Computed values

1. KNa2Au3SbAs (R3m): DFT (LDA) lowest optical-branch frequency at the BZ center (negative for an imaginary mode) 42.61 1/cm
2. Ru₃Al (Fm3̄m), using the Fe₃Al cell parameters: hybrid DFT (HSE06) (remark: without LO-TO splitting) ω_max(Γ) 344 1/cm
3. Ba₂Ni₂In (R3̄m): PET-OMat-S (machine-learned potential) enthalpy of formation -0.1 eV atom⁻¹
4. In5P4Sb (I-4m2), -3% biaxial strain in the (001) plane: GFN1-xTB (tight binding) mean atomic volume 27 Å³ per atom